DFT results

## BAs (P63/mmc), sheet, 1 layer
rev-vdW-DF2 results
ionization potential (IP): 5.06 eV

## α-cristobalite silicon(IV) oxide(001) slab, slab thickness = 8.8 Å
GGA-PBEsol results
conduction band minimum below the vacuum level: 4.51 eV
expt.: SiO2 (phase not stated): electron affinity 0.9 eV

## stannous sulfide (Pnma, No. 62)
LDA results
remark: doubtful: it includes the strain energy of another functional's geometry
enthalpy of formation: -0.56 eV per atom
expt.: formation enthalpy -100 kJ/mol (298 K)

## TaTiO$_4$(010) slab (Cmmm, No. 65), slab thickness = 3.4 Å
GGA-PBE results
conduction band minimum below the vacuum level: 5.26 eV

## LuBiAl$_2$O$_6$ (R3, No. 146)
LDA results
computed E$_{gap}$: 2.88 eV

## Ti$_3$Co$_3$GeSi$_2$ (P31m, No. 157), point defect Ge$_{Si}^{×}$, supercell size: 27 atoms, reference: pure elements
MACE-MPA-0 (machine-learned potential) results
formation enthalpy: 0.55 eV

## MgSn$_2$Ge$_3$O$_6$ (Pmm2, No. 25)
r2SCAN+rVV10 results
conduction-band effective mass: 0.52 m0

## niobium hemicarbide (P$\bar{3}$m1, No. 164), point defect H$_{i}^{×}$, in-plane strain: -1% biaxial, plane: (0001), cell size: 27 atoms, μ_Nb at the Nb-rich limit
r²SCAN results
formation enthalpy: -0.57 eV

## HfWTe$_8$ (P422, No. 89)
RPBE results
D(E) averaged from about 0.2 eV below to about 0.2 eV above E$_F$: 0.335 states/eV per atom

## Ta$_4$V(010) slab (Fmmm, No. 69), slab thickness = 6.9 Å
GGA-PBEsol results
γ$_{surf}$: 2.56 J m-2

## HfZr$_2$N$_3$ (Immm, No. 71)
SevenNet-l3i5 (machine-learned potential) results
mean atomic volume: 12.1 Å³/atom

## ScGaAlN$_3$(11$\bar{2}$0) slab (P3m1, No. 156), slab thickness = 4.8 Å
r²SCAN results
ionization potential (IP): 4.59 eV

## PtSeTe (P3m1), Sb substituting for Te, 25% Sb
r²SCAN results
D(E) averaged from about 0.4 eV below to about 0.4 eV above E$_F$: 0.234 states/eV per atom

## Fe$_4$Co (I4/m, No. 87), point defect O$_{i}^{×}$, 25-atom host supercell, Co-rich regime
revPBE results
remark: doubtful: it includes the strain energy of another functional's geometry
formation enthalpy: 0.39 eV

## TaNbW$_2$ (P2/m, No. 10)
GGA-PBE results
compression modulus: 242 GPa

## SrSnP (P4/nmm), Sb substituting for Sn, 12.5% Sb
r²SCAN results
D(E) averaged from about 0.4 eV below to about 0.4 eV above E$_F$: 0.251 states/eV per atom

## MgB$_2$TiO$_6$ (R$\bar{3}$, No. 148), point defect V$_{B}^{×}$, supercell size: 40 atoms, reference: pure elements
LDA results
remark: doubtful: it includes the strain energy of another functional's geometry
formation enthalpy: 10.80 eV

## Hf2ZrS4Te2, neutral Hf vacancy in a sheet, 36-atom cell
GGA-PBEsol results
conduction band minimum below the vacuum level: 5.56 eV

## β-LiAsSe$_2$(010) slab, slab thickness = 13.5 Å
r2SCAN+D3(BJ) results
remark: doubtful: it includes the strain energy of another functional's geometry
γ$_{surf}$: 0.31 J m-2

## In$_4$P$_3$As (Amm2, No. 38)
revTPSS results
mean atomic volume: 26.6 Å³/atom

## Si$_3$GeC$_2$O$_4$ (C2, No. 5), 2D slab, layer count 2
r2SCAN+D3(BJ) results
energy of cleavage: 0.47 J m-2

## SnGeSeS$_3$ (Pm, No. 6)
LDA results
remark: doubtful: the gap is so narrow that the bands may be inverted
conduction-band effective mass: 0.37 m0

## NaLiBa6N2 (P-6m2), neutral N vacancy, 30-atom cell
GGA-PBEsol results
average outward breathing displacement of the defect's nearest neighbours: 0.199 Å
displacement d$_{max}$ of the most displaced host atom: 0.213 Å

## Ti$_2$TaRu$_3$ (P4/mmm, No. 123)
LDA results
a-axis length: 3.043 Å
c-axis length: 9.205 Å

## TaMoS$_4$ (P$\bar{6}$m2, No. 187), point defect Te$_{S}$ (next to 3 Ta), site fraction 1/16
SevenNet-0 (machine-learned potential) results
remark: doubtful: it includes the strain energy of another functional's geometry
substitution energy: 0.79 eV

## CdNiO$_2$ (R$\bar{3}$m, No. 166)
GGA-PBE results
a-axis length: 3.171 Å
c-axis length: 15.65 Å

## K$_2$AlBZrO$_6$ (R3m, No. 160)
MACE-MPA-0 (machine-learned potential) results
compression modulus: 42 GPa

## Pd$_2$Ni$_3$(100) slab (C2/m, No. 12), slab thickness = 7.4 Å
GGA-PBE results
computed E$_{gap}$: 0.00 eV

## RbO (Immm), (100) surface, 4.2 Å film
WC results
remark: doubtful: it includes the strain energy of another functional's geometry
γ$_{surf}$: 0.34 J m-2

## GaAlN$_2$(11$\bar{2}$0) slab (P3m1, No. 156), slab thickness = 9.5 Å
HSE06@PBE results
computed smallest direct gap: 3.485 eV

## Ba3NBi (Pm-3m)
LDA results
mean atomic volume: 32.2 Å³/atom

## Sn$_2$Si$_5$C$_5$ (Cm, No. 8)
GGA-PBEsol results
D(E) averaged from about 0.4 eV below to about 0.4 eV above E$_F$: 0.186 states/eV per atom